ZrGeW2Si2 [Amm2] | HSE | theoretical energy band gap 0.00 eV
BaCdHN [P6₃mc] | DD-r2SCANH | theoretical energy band gap 2.24 eV